monoclinic Pt1 Zn4 (Cm)
functional: r²SCAN
volumetric mass density: 10.41 g cm⁻³
energy above the convex hull of competing phases: 15 meV/atom
cohesive energy: 2.65 eV/atom
density of states at the Fermi energy: 0.20 per eV per atom

CuAlS2 (Pmc21)
functional: r²SCAN
volumetric mass density: 3.49 g cm⁻³
energy above the convex hull of competing phases: 13 meV/atom
lab value: CuAlS2 (chalcopyrite, I-42d): density = 3.47 g/cm³

TlV2O5 (P21/c)
functional: r²SCAN+U
volumetric mass density: 4.99 g cm⁻³
energy above the convex hull of competing phases: 0 meV/atom

Si2TeS3 (P21)
functional: r²SCAN+rVV10
volumetric mass density: 2.96 g cm⁻³
energy above the convex hull of competing phases: 24 meV/atom
cohesive energy: 4.12 eV/atom

orthorhombic VS (vanadium monosulfide) (Pnma), without spin polarization
functional: r²SCAN
volumetric mass density: 5.10 g cm⁻³
cohesive energy: 4.85 eV/atom
density of states at the Fermi energy: 0.897 per eV per atom
lab value: VS (phase not stated): density = 4.89 g/cm³ (specific gravity)

K2PdO2 (Immm)
functional: GGA-PBEsol
volumetric mass density: 4.53 g cm⁻³
energy above the convex hull of competing phases: -49 meV/atom
lab value: density = 4.44 g/cm³ (X-ray density, X-ray diffraction)

TlGaF6 (R-3)
functional: r²SCAN
volumetric mass density: 6.05 g cm⁻³
energy above the convex hull of competing phases: 14 meV/atom
cohesive energy: 3.71 eV/atom

cubic Al1 Co1 Fe1 Si1 (F-43m)
functional: GGA-PBEsol
volumetric mass density: 6.63 g cm⁻³
energy above the convex hull of competing phases: 21 meV/atom
density of states at the Fermi energy: 0.42 per eV per atom